Calculated properties

1. amorphous Nb2O5, one Kr atom, at one cell's bottleneck, centred 1.54 Å from the nearest atom of the undisturbed glass, closest contact Kr to O 2.62 Å, at the transition state: r2SCAN+rVV10 (remark: a learned potential made the glass; bonds of the glass change; the gas only turns or shifts at the saddle) Bader atomic charge Q(Kr) 0.03 e, max. glass-atom displacement 1.53 Å, strain energy E_strain of the host glass 2.00 eV, locked-in strain energy following removal of the guest species 0.20 eV